Computed values

Formula; Space group; Case; Functional; Result
CdZn5SeTe5; P3m1; -; r²SCAN+D3(BJ); energy of formation -0.5 eV per atom
Si2O3H2; R-3; +2.4% [0001] uniaxial strain, lateral dimensions fixed; r²SCAN+D3(BJ); theoretical smallest direct gap 7.048 eV